Simulation summary

According to r2SCAN+rVV10, a single P adatom on Re(0001) has a nearest Re neighbor distance at the minimum-energy binding site of 2.36 Å, a perpendicular height over the clean surface's highest atom, in the most favorable site of 1.73 Å, a Bader charge at the most stable site of -0.47 e, a magnitude of the adatom's Hirshfeld magnetic moment (spin only) at the lowest-energy site of 0.00 Bohr magnetons and an E(hcp) − E(fcc) of -0.001 eV.